Calculated properties

formula  symmetry  theory  result
MgAu$_{3}$Ge  P$\bar{1}$, no. 2  r2SCAN  Au 5d partial density of states at the Fermi level per eV per Au atom 0.062; Ge 4s partial density of states at the Fermi level per eV per Ge atom 0.045; Ge 4p partial density of states at the Fermi level per eV per Ge atom 0.36
ScCu$_{2}$Sn$_{2}$  I4/mmm, no. 139  r2SCAN  Sc 3d partial density of states at the Fermi level per eV per Sc atom 0.70; Cu 3d partial density of states at the Fermi level per eV per Cu atom 0.056; Sn 5s partial density of states at the Fermi level per eV per Sn atom 0.016; Sn 5p partial density of states at the Fermi level per eV per Sn atom 0.19
HfMnGe  P$\bar{6}$2m, no. 189  r2SCAN  Hf 5d partial density of states at the Fermi level per eV per Hf atom 0.48; Mn 3d partial density of states at the Fermi level per eV per Mn atom 0.45; Ge 4s partial density of states at the Fermi level per eV per Ge atom 0.009; Ge 4p partial density of states at the Fermi level per eV per Ge atom 0.17
LiLu$_{2}$Ir  Fm$\bar{3}$m, no. 225  r2SCAN  Lu 5d partial density of states at the Fermi level per eV per Lu atom 0.58; Lu 4f partial density of states at the Fermi level per eV per Lu atom 0.003; Ir 5d partial density of states at the Fermi level per eV per Ir atom 0.13
Mg$_{2}$NiIrAs$_{2}$  Ibam, no. 72  r2SCAN  Ni 3d partial density of states at the Fermi level per eV per Ni atom 0.57; Ir 5d partial density of states at the Fermi level per eV per Ir atom 0.47; As 4s partial density of states at the Fermi level per eV per As atom 0.028; As 4p partial density of states at the Fermi level per eV per As atom 0.39
Zn$_{2}$InGa$_{8}$  Cm, no. 8  r2SCAN  Zn 3d partial density of states at the Fermi level per eV per Zn atom 0.012; In 5s partial density of states at the Fermi level per eV per In atom 0.11; In 5p partial density of states at the Fermi level per eV per In atom 0.28; Ga 4s partial density of states at the Fermi level per eV per Ga atom 0.093; Ga 4p partial density of states at the Fermi level per eV per Ga atom 0.24
Cu$_{2}$V$_{7}$S$_{12}$  P$\bar{1}$, no. 2  r2SCAN  Cu 3d partial density of states at the Fermi level per eV per Cu atom 0.23; V 3d partial density of states at the Fermi level per eV per V atom 0.34; S 3p partial density of states at the Fermi level per eV per S atom 0.10
AgZr$_{2}$S$_{4}$  Fd$\bar{3}$m, no. 227  r2SCAN  Ag 4d partial density of states at the Fermi level per eV per Ag atom 0.027; Zr 4d partial density of states at the Fermi level per eV per Zr atom 1.43; S 3p partial density of states at the Fermi level per eV per S atom 0.10
Zr$_{2}$CSb  R$\bar{3}$m, no. 166  r2SCAN  Zr 4d partial density of states at the Fermi level per eV per Zr atom 0.61; C 2p partial density of states at the Fermi level per eV per C atom 0.097; Sb 5s partial density of states at the Fermi level per eV per Sb atom 0.021; Sb 5p partial density of states at the Fermi level per eV per Sb atom 0.62
Ba$_{3}$RhAu  P2$_{1}$/m, no. 11  r2SCAN  Ba 5d partial density of states at the Fermi level per eV per Ba atom 0.81; Rh 4d partial density of states at the Fermi level per eV per Rh atom 0.80; Au 5d partial density of states at the Fermi level per eV per Au atom 0.041
SrAg$_{6}$Al$_{2}$  P4/mmm, no. 123  r2SCAN  Sr 4d partial density of states at the Fermi level per eV per Sr atom 0.51; Ag 4d partial density of states at the Fermi level per eV per Ag atom 0.047; Al 3p partial density of states at the Fermi level per eV per Al atom 0.66
Y$_{4}$GaSbN  Cmcm, no. 63  r2SCAN  Y 4d partial density of states at the Fermi level per eV per Y atom 0.84; Ga 4s partial density of states at the Fermi level per eV per Ga atom 0.013; Ga 4p partial density of states at the Fermi level per eV per Ga atom 0.26; Sb 5s partial density of states at the Fermi level per eV per Sb atom 0.009; Sb 5p partial density of states at the Fermi level per eV per Sb atom 0.075; N 2p partial density of states at the Fermi level per eV per N atom 0.067
TaRuSi  Ima2  r2SCAN  Ta 5d partial density of states at the Fermi level per eV per Ta atom 0.84; Ru 4d partial density of states at the Fermi level per eV per Ru atom 0.72; Si 3p partial density of states at the Fermi level per eV per Si atom 0.10
Lu$_{2}$Co$_{3}$Si$_{5}$  C2/c, no. 15  r2SCAN  Lu 5d partial density of states at the Fermi level per eV per Lu atom 0.30; Lu 4f partial density of states at the Fermi level per eV per Lu atom 0.003; Co 3d partial density of states at the Fermi level per eV per Co atom 0.48; Si 3p partial density of states at the Fermi level per eV per Si atom 0.13
CuIn$_{4}$SbS$_{8}$  R3m, no. 160  r2SCAN  Cu 3d partial density of states at the Fermi level per eV per Cu atom 0.025; In 5s partial density of states at the Fermi level per eV per In atom 0.001; In 5p partial density of states at the Fermi level per eV per In atom 0.001; Sb 5s partial density of states at the Fermi level per eV per Sb atom 0.045; Sb 5p partial density of states at the Fermi level per eV per Sb atom 0.005; S 3p partial density of states at the Fermi level per eV per S atom 0.020
ScRh$_{3}$P$_{2}$  C2/m, no. 12  r2SCAN  Sc 3d partial density of states at the Fermi level per eV per Sc atom 0.31; Rh 4d partial density of states at the Fermi level per eV per Rh atom 0.31; P 3p partial density of states at the Fermi level per eV per P atom 0.15
Sc$_{2}$CoAl$_{4}$Si$_{2}$  I4/mmm, no. 139  r2SCAN  Sc 3d partial density of states at the Fermi level per eV per Sc atom 0.51; Co 3d partial density of states at the Fermi level per eV per Co atom 0.29; Al 3p partial density of states at the Fermi level per eV per Al atom 0.095; Si 3p partial density of states at the Fermi level per eV per Si atom 0.11
Cu$_{2}$NiS$_{3}$  Imm2, no. 44  r2SCAN  Cu 3d partial density of states at the Fermi level per eV per Cu atom 0.51; Ni 3d partial density of states at the Fermi level per eV per Ni atom 0.86; S 3p partial density of states at the Fermi level per eV per S atom 0.70
Rb2Np2S5  Cmce  r2SCAN+rVV10  Np 6d partial density of states at the Fermi level per eV per Np atom 0.009; Np 5f partial density of states at the Fermi level per eV per Np atom 0.071; S 3p partial density of states at the Fermi level per eV per S atom 0.030
Sc$_{5}$NiTe$_{2}$  Pbam, no. 55  r2SCAN  Sc 3d partial density of states at the Fermi level per eV per Sc atom 1.04; Ni 3d partial density of states at the Fermi level per eV per Ni atom 0.41; Te 5s partial density of states at the Fermi level per eV per Te atom 0.007; Te 5p partial density of states at the Fermi level per eV per Te atom 0.067
CaAgAuIn  F$\bar{4}$3m, no. 216  r2SCAN  Ca 3d partial density of states at the Fermi level per eV per Ca atom 0.40; Ag 4d partial density of states at the Fermi level per eV per Ag atom 0.045; Au 5d partial density of states at the Fermi level per eV per Au atom 0.080; In 5s partial density of states at the Fermi level per eV per In atom 0.053; In 5p partial density of states at the Fermi level per eV per In atom 0.66
Pt$_{5}$Cu$_{7}$  C222, no. 21  r2SCAN  Pt 5d partial density of states at the Fermi level per eV per Pt atom 0.44; Cu 3d partial density of states at the Fermi level per eV per Cu atom 0.10
TaNi$_{9}$Al$_{2}$  P4/mmm, no. 123  r2SCAN  Ta 5d partial density of states at the Fermi level per eV per Ta atom 0.099; Ni 3d partial density of states at the Fermi level per eV per Ni atom 0.55; Al 3p partial density of states at the Fermi level per eV per Al atom 0.088
CuSe  P6$_{3}$mc, no. 186  r2SCAN  Cu 3d partial density of states at the Fermi level per eV per Cu atom 0.51; Se 4p partial density of states at the Fermi level per eV per Se atom 0.89
Ag$_{4}$TeF$_{10}$  I4/m, no. 87  r2SCAN  Ag 4d partial density of states at the Fermi level per eV per Ag atom 0.88; Te 5s partial density of states at the Fermi level per eV per Te atom 0.016; Te 5p partial density of states at the Fermi level per eV per Te atom 0.014; F 2p partial density of states at the Fermi level per eV per F atom 0.16
BaPt5Ge2  Immm  r2SCAN  Ba 5d partial density of states at the Fermi level per eV per Ba atom 0.35; Pt 5d partial density of states at the Fermi level per eV per Pt atom 0.25; Ge 4s partial density of states at the Fermi level per eV per Ge atom 0.028; Ge 4p partial density of states at the Fermi level per eV per Ge atom 0.32
MnFeP2  Pmc21  r2SCAN  Mn 3d partial density of states at the Fermi level per eV per Mn atom 0.56; Fe 3d partial density of states at the Fermi level per eV per Fe atom 0.45; P 3p partial density of states at the Fermi level per eV per P atom 0.086
CrB-type ThRu  -  r2SCAN  Th 6d partial density of states at the Fermi level per eV per Th atom 0.45; Th 5f partial density of states at the Fermi level per eV per Th atom 0.14; Ru 4d partial density of states at the Fermi level per eV per Ru atom 0.38
LaPd$_{2}$As$_{2}$  P4/nmm, no. 129  r2SCAN  La 5d partial density of states at the Fermi level per eV per La atom 0.30; La 4f partial density of states at the Fermi level per eV per La atom 0.084; Pd 4d partial density of states at the Fermi level per eV per Pd atom 0.24; As 4s partial density of states at the Fermi level per eV per As atom 0.025; As 4p partial density of states at the Fermi level per eV per As atom 0.30
TiFe2Co5  I4/mmm  r2SCAN  Ti 3d partial density of states at the Fermi level per eV per Ti atom 1.14; Fe 3d partial density of states at the Fermi level per eV per Fe atom 0.36; Co 3d partial density of states at the Fermi level per eV per Co atom 0.68
PuRe$_{2}$SiC  Cmcm, no. 63  r2SCAN  Pu 6d partial density of states at the Fermi level per eV per Pu atom 0.37; Pu 5f partial density of states at the Fermi level per eV per Pu atom 1.12; Re 5d partial density of states at the Fermi level per eV per Re atom 0.62; Si 3p partial density of states at the Fermi level per eV per Si atom 0.14; C 2p partial density of states at the Fermi level per eV per C atom 0.11
Hf$_{4}$C$_{2}$SbTe  P$\bar{6}$m2, no. 187  r2SCAN  Hf 5d partial density of states at the Fermi level per eV per Hf atom 0.38; C 2p partial density of states at the Fermi level per eV per C atom 0.063; Sb 5s partial density of states at the Fermi level per eV per Sb atom 0.014; Sb 5p partial density of states at the Fermi level per eV per Sb atom 0.61; Te 5s partial density of states at the Fermi level per eV per Te atom 0.010; Te 5p partial density of states at the Fermi level per eV per Te atom 0.059